DFT results

Calculations on Ca2HfVO6 (C2/m, No. 12) with r2SCAN+U yield an elastic constant C44 of 86.9 GPa, an elastic constant C55 of 116 GPa, an elastic constant C66 of 71.3 GPa, an elastic constant C15 of 21.7 GPa, an elastic constant C25 of -18.9 GPa and an elastic constant C35 of -18.9 GPa.

Calculations on Ba3NpO6 (C2/m, No. 12) with r2SCAN shifted to the HSE06 gap yield a refractive index nb at 589 nm of 1.97, a refractive index at 589 nm in a direction 5° from the a axis of 1.98 and a refractive index at 589 nm for light polarized nearly perpendicular to the ab plane of 2.00.

With r2SCAN meta-GGA, we obtain for TlOs(PO4)2 (P-3) a volume per atom of 14.5 Å3/atom.

As measured, Al2O3 (phase not stated) has a refractive index of 1.76 (mean index) and an electronic permittivity of 3.1 (square of refractive index). As measured, Al2O3 (sapphire, R-3c) has a size of the birefringence of 0.008 (single crystal, at 1053 nm). With r2SCAN shifted to the HSE06 gap, we obtain for Al2O3 (P2/c) a refractive index extrapolated to infinite wavelength of 1.68, a high-frequency dielectric constant ε∞ of 2.84, a n(589 nm) of 1.70, a birefringence in the long-wavelength limit of 0.008, an optical anisotropy Δn (589 nm) of 0.008 and an Abbe number (νd) of 83.